Simulation summary

Within DFT (PBE), MgO (space group Fm-3m) (+3% biaxial strain in the (111) plane) is found to have a strain energy of 18.82 meV per atom and an average in-plane stress (tensile positive) of 9.933 GPa.
Within PBE+D3(BJ), ε-InSe (space group P-6m2) (biaxially strained by -2.4% in the (0001) plane) is found to have a strain energy of 8.401 meV per atom and an average in-plane stress (tensile positive) of -1.983 GPa.
Within DFT (PBE), high-temperature clinoenstatite (MgSiO3) (biaxially strained by -3% in the (001) plane) is found to have a strain energy of 11.99 meV per atom and an average in-plane stress (tensile positive) of -5.530 GPa.
FeO (space group Fm-3m) (+1.12% shear strain between [110] and [001]) was studied in PET-OMat-S (machine-learned potential), where its strain energy equals 0.175 meV per atom and its τ_shear equals 0.508 GPa.
Within PET-OMAD-S+D3(BJ) (machine-learned potential), tungsten molybdenum silicide (W2MoSi6) (space group C222) (biaxially strained by +0.5% in the (001) plane) is found to have a strain energy of 0.860 meV per atom and an average in-plane stress (tensile positive) of 2.098 GPa.
magnesium cadmium zinc oxide (MgCd2Zn3O6) (space group Cm) (uniaxial strain ∥ [001]: +3%) was studied in MACE-MPA-0 (machine-learned potential), where its strain energy equals 3.029 meV per atom and its uniaxial stress σ (positive in tension) equals 2.417 GPa.
Within DFT-LDA, willemite-II Si3N4 (space group I-43d) (+2% biaxial strain in the (001) plane) is found to have a strain energy of 8.603 meV per atom and an average in-plane stress (tensile positive) of 7.309 GPa.
Within PET-OMAD-S+D3(BJ) (machine-learned potential), ordered InAl0.5Ga0.5O3 (space group R3) (biaxially strained by +2.4% in the (0001) plane) is found to have a strain energy of 15.14 meV per atom and an average in-plane stress (tensile positive) of 9.201 GPa.